Calculated properties

- amorphous SiO2 with 4.1 OH per nm², carrying the product of O-H* + Ru(dmpd)2 → O-Ru(dmpd)* + Hdmpd, reaction Ru(dmpd)* + H2 → RuH* + Hdmpd, 1.45 nm² surface unit cell, gas-phase pressure of 10 Pa: transition-state theory on optB88-vdW//r2SCAN+rVV10 (remark: not checked against measurements; a spin crossing wasn't calculated; one patch of a glass that a learned potential made; the precursor's own reaction is doubtful; the slab has a lower form) Arrhenius Ea of the reaction from the adsorbed state at 250 °C 0.40 eV, lg(k/s⁻¹) for the reaction starting from the adsorbed state, 250 °C 9.4, log10 of the rate constant of the reverse reaction in s⁻¹ at 250 °C 12.4, log10(r_fwd / s⁻¹) per site at 250 °C, reverse reaction neglected 2.9
- clean TiN(100) surface, reaction [C6H6N]* + Ru(dmbd)(CO)3 → [C6H6N]Ru(dmbd)(CO)2* + CO (Ru(dmbd)(CO)3 = tricarbonyl(2,3-dimethylbutadiene)ruthenium) at a full inhibitor layer of aniline (bound by aniline → C6H6N* + ½ H2; 4.5 per nm²), less one molecule per cell,, 1.78 nm² surface unit cell, gas-phase pressure of 10 Pa: transition-state theory on optB88-vdW//r2SCAN+rVV10 (remark: not checked against measurements; an unconfirmed saddle; with estimated vibrations) Arrhenius Ea of the reaction from the adsorbed state at 250 °C 2.28 eV, lg(k/s⁻¹) for the reaction starting from the adsorbed state, 250 °C -8.9, log10 of the rate constant of the reverse reaction in s⁻¹ at 250 °C 3.5, log10 γ (γ = reaction probability per collision) at 250 °C -21.9